HfTaN3 (Cmcm), wavelength: 633, thickness: 10
functional: r²SCAN
integrated solar absorptance A_sol of an optically flat surface: 67 %
daylight transmittance at a film thickness of 10 nm: 51 %
hyperbolic window width ΔE: 0.00 eV
polarization-dependent reflectance difference (633 nm): 6 points

ZrCoAs (R3m), wavelength: 633, thickness: 10
functional: r²SCAN
integrated solar absorptance A_sol of an optically flat surface: 51 %
daylight transmission through a film of thickness 10 nm: 19 %
hyperbolic window width ΔE: 0.00 eV